Simulation summary

DFT-PBEsol predicts that Ag3SnF7 (Cm) (at 2 GPa) (remark: doubtful) has a static dielectric constant ε_0 of 11.5.
DFT-PBEsol predicts that In5GaP6 (P-4m2, tetragonal) (remark: doubtful) has a static dielectric constant ε_0 of 14.3.
DFT-PBEsol gives ordered Cs0.5K0.5LiO (Cm, monoclinic) a static dielectric constant ε_0 of 11.2.
DFT-r2SCAN predicts that ordered Cs0.75Rb0.25Cl (Cmmm, orthorhombic) has a static dielectric constant ε_0 of 5.4.
DFT-PBEsol predicts that Li2MgPbSe4 (I-4, tetragonal) (remark: doubtful) has a static dielectric constant ε_0 of 10.2.
DFT-PBEsol predicts that RbNaCdTe2 (I-4m2) (remark: doubtful) has a static dielectric constant ε_0 of 13.8.
DFT-PBEsol gives beta-TeO3 (under biaxial strain of -1.5% in the (11-20) plane) a static dielectric constant ε_0 of 14.4.
DFT-r2SCAN predicts that ordered Cd0.5Mg0.5S0.5Se0.5 (R3m, rhombohedral) (under biaxial strain of +0.75% in the (0001) plane) has a static dielectric constant ε_0 of 8.0.
DFT-PBEsol gives Mg2GaPN4 (Pmn21, orthorhombic) a static dielectric constant ε_0 of 9.2.
DFT-PBEsol gives BeZn3S3Se (R3m, rhombohedral) a static dielectric constant ε_0 of 9.0.
DFT-PBEsol predicts that Ba2LaAuO6 (Fm-3m, cubic) has a static dielectric constant ε_0 of 26.8.
r2SCAN+D3(BJ)-ATM predicts that RaSr2Se3 (P-3m1, trigonal) has a static dielectric constant ε_0 of 11.0.
DFT-PBEsol gives MgPbSe2 (Pmn21, orthorhombic) (remark: doubtful) a static dielectric constant ε_0 of 21.5.
DFT-r2SCAN gives Rb2KTeH (P4/mmm, tetragonal) (+2% [100] uniaxial strain) a static dielectric constant ε_0 of 12.8.
DFT-PBEsol predicts that YLuPSbO8 (I-4m2) (on the lattice of YLuPAsO8) has a static dielectric constant ε_0 of 13.2.
DFT-PBEsol gives ScRhZn4 (F-43m, cubic) ([001] axis strained by +2.4%, remaining dimensions unchanged) (remark: doubtful) a static dielectric constant ε_0 of 64.1.
DFT-PBEsol gives ordered ZnS0.8Te0.2 (I-4m2, tetragonal) (remark: doubtful) a static dielectric constant ε_0 of 9.8.
DFT-PBEsol predicts that Na2TlInF6 (R3, rhombohedral) (sheared by +4.5% between the [0001] and [11-20] axes) has a static dielectric constant ε_0 of 8.3.
DFT-PBEsol gives HfSeH2 (R3m) (remark: doubtful) a static dielectric constant ε_0 of 39.6.
DFT (LDA) predicts that Be4Se3O (P-43m, cubic) (+2% [110] uniaxial strain) has a static dielectric constant ε_0 of 9.7.
DFT-PBEsol predicts that RbAlC2O6 (R-3, rhombohedral) has a static dielectric constant ε_0 of 6.2.
DFT-PBEsol predicts that 3R β-CuCNS (R3m, rhombohedral) (-1% [11-20] uniaxial strain) has a static dielectric constant ε_0 of 5.7.
DFT-PBEsol predicts that MgZn5S2Se4 (Cm, monoclinic) (-1.5% [001] uniaxial strain) has a static dielectric constant ε_0 of 9.2.
DFT-PBEsol gives AgGaSe2O8 (C2/m) (-3% biaxial strain in the (001) plane, other dimensions held) (remark: doubtful) a static dielectric constant ε_0 of 10.4.
r2SCAN+D3(BJ)-ATM predicts that scheelite-type LuVO4 (I41/a, tetragonal) has a static dielectric constant ε_0 of 15.7.
DFT-PBEsol gives ordered Cd0.5Zn0.5In2O4 (F-43m, cubic) (remark: doubtful) a static dielectric constant ε_0 of 11.7.
DFT-r2SCAN gives antifluorite Mg2C (under biaxial strain of +2.25% in the (110) plane) a static dielectric constant ε_0 of 16.5.
DFT-PBEsol gives MgCdZnSe3 (Cm, monoclinic) (remark: doubtful) a static dielectric constant ε_0 of 9.4.
DFT-r2SCAN gives Cs2TiBr5I (I4mm, tetragonal) (+1% (110) biaxial strain, out-of-plane dimension fixed) a static dielectric constant ε_0 of 7.5.
DFT-r2SCAN gives SiN2 (Pa-3) (+1.5% uniaxial strain along [110], other dimensions held) a static dielectric constant ε_0 of 10.9.
DFT-r2SCAN gives H2CdO2 (Cm, monoclinic) (+3% (001) biaxial strain, out-of-plane dimension fixed) a static dielectric constant ε_0 of 7.6.
DFT-PBEsol gives ordered Cd0.25Zn0.75Se (Pm, monoclinic) (using the MgZn3Se4 cell parameters) (remark: doubtful) a static dielectric constant ε_0 of 10.1.